Calculated properties

r2SCAN (our DFT code, four layers) run on O/Pt(111) finished: O adsorption energy at 1/4 ML coverage = -1.22 eV, differential adsorption energy of oxygen on going from 1/4 to 1/2 monolayer = -0.682 eV, work-function change Δφ at 1/4 monolayer = 0.09 eV, ν(O–surface) at 1/4 ML coverage = 471 1/cm
r2SCAN (VASP) run on O/Re(1 ML)/Ru/Pt(111) (ε = +1.5%) finished: O adsorption energy at 1/4 ML coverage = -3.82 eV, differential adsorption energy of oxygen on going from 1/4 to 1/2 monolayer = -3.73 eV